Computed values

Q: What does DFT (PBEsol) give for CuPdP (space group P-62m)?
A: The ΔHf is -0.22 eV/atom.

Task: estimate the r2SCAN meta-GGA result for Ir5Th (space group P6/mmm) (remark: doubtful: it includes the strain energy of another functional's geometry).
Answer: ΔHf -0.45 eV/atom

Q: What does DFT-LDA give for ordered TiS1.5Se0.5 (space group P3m1)?
A: The lowest Γ-point phonon frequency excluding acoustic modes (imaginary reported as negative) is 44.05 cm⁻¹.

Task: estimate the r2SCAN meta-GGA result for ordered Hg0.5Zn0.5S (space group P3m1) (remark: doubtful: the gap is so narrow that the bands may be inverted).
Answer: electron effective mass 0.09 m_e